First-principles data

compound; system; theory; remark; log10 k_ads→TS (k in s⁻¹) at 300 °C; log10 k_ads→TS (k in s⁻¹) at 400 °C
α-cristobalite SiO2(101) with 4.9 single silanols per nm²; "reaction O-Ni(C5H5)* + HCOOH → O-Ni(O2CH)* + CpH (co-reactant's ligand exchange; following O-H* + NiCp2 → O-Ni(C5H5)* + CpH; the grafted Ni is bonded to one O of the surface), 1.63 nm² cell"; transition-state theory on r²SCAN+rVV10; "this method missed its lab check on barriers; a barrierless path may exist; a higher saddle may lie on the way; a spin crossing wasn't calculated; the products lie above the transition state"; 4.6; 5.7